We ran GGA-PBEsol on Cu3C (P6322, No. 182) and found that its lowest optical phonon at the zone centre (negative if imaginary) is 81.06 cm⁻¹.
When AlGa2InAs4 (P-42m, No. 111) is calculated with GGA-PBEsol, the lowest optical phonon at the zone centre (negative if imaginary) is 57.74 cm⁻¹.
When Si3Ge2Sn (I-4m2, No. 119) is calculated with GFN1-xTB (tight binding), the lowest optical phonon at the zone centre (negative if imaginary) is 50.35 cm⁻¹.
We ran MACE-MPA-0 (machine-learned potential) on AgLaBaS3 (Cmcm, No. 63) (+3% uniaxial strain along [001], other dimensions held) and found that its lowest optical phonon at the zone centre (negative if imaginary) is 39.19 cm⁻¹.